Simulation summary

MoReTe₄ (P6̄m2) (at p = 3 GPa) was studied in HSEsol, where its largest spin moment on one atom equals 0.914 μB.
Within CHGNet 0.3.0 (machine-learned potential), Be12Pt (I4/mmm) (+0.75% uniaxial strain along [001]) (remark: without LO-TO splitting) is found to have a highest zone-center phonon frequency of 658 cm-1.
PbZrTe₃ (P4mm) was studied in SCAN (remark: doubtful), where its mean electron effective mass equals 0.52 m_e.
Cd2PtZn (P4/mmm) (-3.6% biaxial strain in the (001) plane) was studied in DFT-PBEsol, where its lattice constant a equals 3.360 Å, its lattice constant c equals 5.937 Å, its density equals 12.02 g/cm³, its mean distance to the nearest neighbour equals 2.800 Å, its shortest distance from Pt to its first shell of neighbours equals 2.798 Å and its longest distance from Pt to its first shell of neighbours equals 2.969 Å.
AlB3N3P (Imm2) (at 1.5 GPa) was studied in GFN1-xTB (tight binding), where its volume equals 10.7 Å³/atom.
Tb₃MnB₇ (Cmcm) was studied in DFT-PBE, where its volume equals 11.6 Å³/atom.
GeBi₃SbTe₇ (P3m1) was studied in rVV10, where its mean electron effective mass equals 0.12 m_e.
Within rSCAN, AlB2-type LuB₂ (P6/mmm) (biaxial ε∥ = -1.5%, (0001) plane) is found to have a density of states within about 0.2 eV of the Fermi level of 0.270 states/eV per atom and a mean Fermi velocity of 7.257 10⁵ m/s.
Within DFT-PBEsol, Mg₂Zn₂S₃Se (P3m1) is found to have a formation energy of -1.07 eV/atom.
Within DFT-r2SCAN, TaNb2C3 (C2/m) is found to have a mean distance from the C site to its 6 nearest neighbours of 2.238 Å.
A free-standing 2D crystal of MgC₁₂ (lattice parameters set to CdC₁₂ values) was studied in rev-vdW-DF2 (remark: doubtful), where its work function equals 4.35 eV.
Ca₂BiTaO₆ (I4/m) (lattice parameters set to Pb₂BiTaO₆ values) was studied in HSE06@PBE, where its calculated smallest direct gap equals 3.775 eV.